{"formula": "Al1 As5 In5 N1", "sg": "Cm, monoclinic", "xc": "PET-OMat-S (machine-learned potential)", "lowest q = 0 optical phonon frequency ν_opt (minus sign if imaginary) [cm^-1]": 34.67}